Calculated properties

We ran DFT (PBEsol) on BeHgS2 [P-4m2, tetragonal] (remark: doubtful) and found that its mean high-frequency relative permittivity is 7.741 and its directionally averaged long-wavelength refractive index is 2.782. We ran PET-OMAD-S (machine-learned potential) on L21 HfNi2Ga and found that its bulk modulus B0 is 162 GPa.